Q: What does GFN1-xTB (tight binding) give for B3 N2 P1 (Imm2)?
A: The mean electron mass is 0.65 electron masses.